Within PET-OMAD-S (machine-learned potential), MgZnGe2Te6 (Pm) (remark: doubtful: the cell and its end members may not have kept one structure) is found to have a ΔE_mix vs. Pm MgGeTe3 and Pm ZnGeTe3 of 1.572 meV/atom.